Simulation summary

polar Pca2₁ orthorhombic Hf₀.₅Zr₀.₅O₂, (011) epitaxial film, biaxial strain of -3%, alloy modelled by one Hf₁₆Zr₁₆O₆₄ SQS, spatially uniform switching where the spacer layers turn polar and the polar layers turn into spacers; r2SCAN+rVV10 (remark: this method missed its lab check; real films switch at far lower fields); intrinsic coercive field from the path's steepest slope (forward): 11.8 MV/cm; intrinsic coercive field from the path's steepest slope (backward): 11.9 MV/cm
amorphous oxide with a metal composition of In:Ga:Zn = 4:2:3, O atom (of those within 4 Å) whose 1s level changes most at an O vacancy (charge 0); r2SCAN with a full core hole (remark: such values missed their lab check; a learned potential made the glass; some sites may ionize in a larger cell; some sites include a lasting rearrangement of the glass); onset of the O K-edge absorption (where the cross-section reaches 0.25 Mb, with 1 eV broadening, calibrated to ZnO's measured peak, mean over 23 sites): 531.46 eV; onset of the O K-edge absorption (where the cross-section reaches 0.25 Mb, with 1 eV broadening, calibrated to ZnO's measured peak, lowest of 23 sites): 530.71 eV; onset of the O K-edge absorption (where the cross-section reaches 0.25 Mb, with 1 eV broadening, calibrated to ZnO's measured peak, highest of 23 sites): 532.35 eV; scatter (1σ) of the onset of the O K-edge absorption (over 23 sites): 0.43 eV; onset of the O K-edge absorption (where the cross-section reaches 0.25 Mb, with 1 eV broadening, calibrated to ZnO's measured peak, mean over the 3 sites where it's bonded to 2 In, 1 Ga and 1 Zn): 531.80 eV; onset of the O K-edge absorption (where the cross-section reaches 0.25 Mb, with 1 eV broadening, calibrated to ZnO's measured peak, mean over the 4 sites where it's bonded to 3 In and 1 Zn): 531.28 eV
freestanding (001)-oriented film of SnO₂ in the α-PbO₂ structure (Pbcn, 2 cation layers thick), pristine surface, indexed using lattice parameters 4.7, 5.7 and 5.2 Å; HSE06 on r2SCAN+rVV10 geometries (remark: not checked against measurements; the film left that phase as it relaxed, and what it became depends on the search); excess energy per surface area (mean of both faces, relative to the crystal): 1.433 J/m²; energy relative to the bulk rutile (P42/mnm) phase: 1270.2 meV per cation; magnitude of the difference between its faces' vacuum levels: 0.00 eV
TiSi2 (Cmcm), Au on Ti's site, rich limits set by the pure elements or spontaneous vacancies, ignoring other compounds; optB86b-vdW on r2SCAN geometries (remark: not checked against measurements); solution energy (Ti-rich, Au from bulk Au): 4.31 eV; solution energy (Si-rich, Au from bulk Au): 2.61 eV
dissociation of adsorbed SiH₃CH₃ into adsorbed SiH₂CH₃ and H on the I-covered, Si-terminated NbSi₂(10-12) surface (5.2 I nm⁻²), surface cell area 1.53 nm²; rev-vdW-DF2 (remark: this method missed its lab check on clean surfaces' barriers; the surface itself rearranges; the layer rearranges into a higher form than its reference, and a lower one may exist; it binds differently on the clean surface); energy of the transition state less that on the clean surface, both relative to the gas: 0.48 eV
interstitial B at the Σ5 (210)[001] symmetric tilt grain boundary in CsCl-type NiAl, B boundary coverage Γ = 1/(0.37 nm²), extension normal to the boundary at 0 K with the in-plane lattice clamped, bicrystal with 88 sites, least width 5.7 Å and 14 Å between adjacent boundaries; PBEsol (remark: not checked against measurements; usually a few % past an instability); ideal tensile strength (the highest normal stress): 20.2 GPa
rhombohedral barium titanium oxide, In_{Ti} center, at the chemical-potential limit giving the lowest formation energy, Δμ(In) = -2.98 eV, Δμ(Ti) = -8.9 eV (elemental references); r2SCAN with HSE06 band edges (remark: not checked against measurements); formation energy with Fermi level at valence band top (charge +1): 0.75 eV; formation energy with Fermi level at valence band top (charge -1): 1.53 eV; formation energy with Fermi level in mid gap: -0.45 eV
pristine copper (111) substrate, adsorbed product of the step AlMe2* → AlMe* + Me* (earlier: AlMe3 monomer dissociates at its bond to Me), adsorbate coverage of 1.14 per nm²; r2SCAN on r2SCAN+rVV10 geometries (remark: the product may have lower forms); work function with the adsorbate: 4.02 eV